Simulation summary

crystal & space group & case & functional & remark & result \\
\hline
orthorhombic Ba$_3$Cd$_2$Sn$_3$ intermetallic & Cmcm & - & DFT (r2SCAN) & - & atomic volume 34.0 Å^3/atom \\
tetragonal TaCo$_4$Al$_3$ intermetallic & I4/mmm & (114)-oriented surface & DFT (r2SCAN) & - & γ$_{surf}$ 2.45 J/m^2 \\
monoclinic MgZnGa intermetallic & C2/m & - & DFT (r2SCAN) & - & computed E$_{gap}$ 0.00 eV \\
Ag2CdSiSe2S2 & C2 & Na on Cd's site & a hydrogen-like model (on r2SCAN's band mass) & a hydrogen-like estimate & defect acceptor level above the valence band edge 0.15 eV; min(E$_T$ − E$_V$, E$_C$ − E$_T$) for the deepest defect level 0.15 eV \\